r2SCAN + T-matrix and Boltzmann transport run on zinc-blende ZnSe [F-43m], Si on Zn's site, charge +2, no free-carrier scattering, 1e20 defects/cm³ (remark: this method missed its lab check on dopants that give free carriers) finished: average phonon-defect relaxation rate 1/τ at 0.5 THz, mass mismatch only = 0.0057 ns⁻¹, average phonon-defect relaxation rate 1/τ at 1 THz, mass mismatch only = 0.12 ns⁻¹, average phonon-defect relaxation rate 1/τ at 1.5 THz, mass mismatch only = 0.90 ns⁻¹, average phonon-defect relaxation rate 1/τ at 2 THz, mass mismatch only = 6.0 ns⁻¹, average phonon-defect relaxation rate 1/τ at 3 THz, mass mismatch only = 40 ns⁻¹